Calculated properties

hydroxylated bixbyite Y₂O₃(111) (3.1 bridging OH nm⁻²) after exchange of 2.1 OH nm⁻² for Br, cell area 1.94 nm² by r2SCAN+rVV10 (remark: from a provisional projection) -> mean Br-Y ICOHP for added Br bonded to 3 Y -2.00 eV, ⟨ICOBI⟩(Br–Y), added Br, CN_Y = 3 0.32